TiNiCu4Al2 (space group Pmmm), -1% biaxial strain in the (010) plane by r2SCAN+rVV10 -> near-Fermi-level density of states (DOS, window half-width ≈ 0.2 eV) 0.566 states/eV per atom
Al₃PtNb₂ (space group #166) by DFT-PBEsol -> near-Fermi-level density of states (DOS, window half-width ≈ 0.2 eV) 0.488 states/eV per atom
Cd2Zn4SSe5 (space group Cm) by Stillinger-Weber (force field) -> softest optical mode frequency at q = 0 (negative if unstable) 69.04 1/cm
InC₁₂, ultrathin sheet, fixed LiC₁₂ cell by DFT-r2SCAN -> calculated electronic band gap 0.00 eV
YLiBr₄ (space group #10) by PET-OMAD-S+D3(BJ) (machine-learned potential) -> cell volume per atom 26.8 Å3/atom
Sc₂S₂Se (space group #166) by HSE06+D3(BJ) -> calculated direct band gap 3.220 eV
W₃SiC (space group #63) by r2SCAN-L -> near-Fermi-level density of states (DOS, window half-width ≈ 0.2 eV) 0.671 states/eV per atom
Co3RuPtNi3 (space group Fmmm) by DFT-r2SCAN -> ΔEf 0.00 eV per atom
Al₂CuCoIr₂Ti₂ (space group #115), ↑↑↓ spin order by HISS -> magnetization M 0.05 Bohr magnetons per atom
YF₃ (space group #59) by DFT (LDA) (remark: doubtful) -> electron band mass 2.53 m₀
In2PbFeCl6 (space group R-3) by MS-B86bl -> magnetization M 0.40 Bohr magnetons per atom
Ga₄BPAs₄ (space group #44), biaxially strained by +1% in the (100) plane by GFN1-xTB (tight binding) -> cell volume per atom 21.6 Å3/atom
TiNbAl6 (space group Cmme), at 4 GPa by DFT-r2SCAN -> a-axis length 5.357 Å, unit cell dimension b 8.485 Å, c lattice constant 10.71 Å, volumetric mass density 4.129 g cm⁻³, nearest-neighbor distance averaged over all atoms 2.667 Å, minimum distance from Al to its nearest neighbors 2.653 Å
SiI₃F (space group #62), under 4.5 GPa by PBEsol+D3(BJ) -> calculated electronic band gap 2.81 eV
CuBiTe (space group C2/c), on the lattice of AuBiTe by HSE12 -> calculated direct band gap 0.806 eV
TaZrSTe₃ (space group #156), biaxially strained by +3% in the (0001) plane by optB88-vdW -> cell volume per atom 27.9 Å3/atom